Q: What does HSE give for C_i near the SiO₂/4H-SiC interface, polar (0001) and (000-1) faces (2.1 Å into the amorphous SiO2 from interface 1, the Si face, (0001), of 4H-SiC against SiO2, bonded to 1 O at charge +2, bonded to 1 H + 1 O + 1 Si at charge -1) (remark: one site in one model; the defect moves or rebonds away from this site; this method missed its lab check)?
A: The isotropic C-13 hyperfine coupling of the atom with the most spin at charge state +1 is 255.1 MHz.